Simulation summary

Formula & Symmetry & Case & Theory & Result \\
\hline
Zr4N5 & C2/m & (31-2) surface & PBEsol & surface energy 1.36 J/m^2 \\
Mg₃Be₂P₂S₂ & P3̄m1, no. 164 & carriers: holes, per-atom: 0.1 & r²SCAN & r2SCAN T_c for p-type doping of 0.1 holes per atom 9.5 K; r2SCAN superconducting transition temperature from anisotropic theory with 0.1 holes per atom 10.4 K; EPC constant λ at a p-type doping level of 0.1 holes/atom (r2SCAN) 0.72; logarithmic average phonon frequency ω_log at 0.1 holes per atom in r2SCAN 24.0 meV \\
wurtzite-derived beryllium silicon nitride (120) surface & - & - & r²SCAN+rVV10 & ionization potential 5.77 eV \\
MgMo2O4 & Fd-3m & - & r²SCAN+U & bulk modulus B 158 GPa \\